First-principles data

With r2SCAN+rVV10, we obtain for a shorted capacitor of wurtzite AlN (0001) between N-ended TiN(111) electrodes (8 cation planes thick, rock-salt TiN strained to fit the film, abrupt single-domain model) (remark: not checked against measurements; an electrode reconstructed; sensitive to the k-mesh) an electric displacement field at the center of the film of 137.2 μC cm⁻². Calculations on a shorted capacitor of tetragonal (P4mm) BaTiO3 (001) between RuO2-ended SrRuO3(001) electrodes (17 cation planes thick, ending in BaO, cubic perovskite SrRuO3 strained to fit the film, abrupt single-domain model, with Sr in place of all the outermost cations at its top interface, polarized away from the top interface) with r2SCAN+rVV10 (remark: not checked against measurements; sensitive to spin) yield an electric displacement field at the center of the film of 18.8 μC cm⁻².